DFT results

DFT (r2SCAN) gives V₅W₄Zn (P4/mmm) a colour CIELAB (L*) of 79, a colour CIELAB (a*) of 2, a colour CIELAB (b*) of 2 and a colour CIELAB (C*) of 3.
DFT (r2SCAN) predicts that ScZr₂AgN (P4/mmm) has a colour CIELAB (L*) of 75, a colour CIELAB (a*) of -3, a colour CIELAB (b*) of -5 and a colour CIELAB (C*) of 6.
DFT (r2SCAN) predicts that LaNiSb (I41md) has a colour CIELAB (L*) of 70, a colour CIELAB (a*) of 1, a colour CIELAB (b*) of 7 and a colour CIELAB (C*) of 7.
DFT (r2SCAN) gives CuAgIn (Ima2) a colour CIELAB (L*) of 90, a colour CIELAB (a*) of 0.00, a colour CIELAB (b*) of 0.00 and a colour CIELAB (C*) of 0.00.